Simulation summary

compound, method, remark, adatom–Al bond length (shortest) at the lowest-barrier diffusion transition state [Å], h_TS of the easiest hop (zero at the clean surface's outermost atom) [Å], magnitude of the adatom's Hirshfeld spin moment at the transition state of the lowest-barrier hop [μ_B]
single Mo adatom on Al(111) with Pd in a quarter of its top layer, r²SCAN+rVV10, functionals disagree on its spin; the added element's arrangement is assumed, 2.50, 1.76, 3.17